Simulation summary

We ran r2SCAN meta-GGA on the (100) surface of tetragonal Hg4CdTeSe4 (space group I-4m2) and found that its γ_surf is 0.21 J/m².
When the (101) surface of tetragonal Ga4GeBi2Te (space group I-42m) is calculated with r²SCAN+rVV10, the γ_surf is 0.61 J/m².
We ran r2SCAN meta-GGA on the (12-32) surface of rhombohedral Ca4SiO6 (space group R-3c) and found that its γ_surf is 1.05 J/m².
We ran r2SCAN meta-GGA on the (110) surface of tetragonal In2SnTe (space group I-42d) and found that its γ_surf is 0.38 J/m².